Indium at the gallium position adjacent to a hydrogen interstitial in monoclinic gallium oxide (charge +1, at a 6-fold site of Ga, C1 symmetry) was studied in HSE06 at r2SCAN's lattice, where its bond length r(H–O) at the defect centre (80-site cell, one-point Brillouin-zone sampling) equals 0.989 Å and its hydrogen–oxygen contact distance to the closest acceptor in front of the defect's H (supercell of 80 sites, single-k-point sampling) equals 1.764 Å.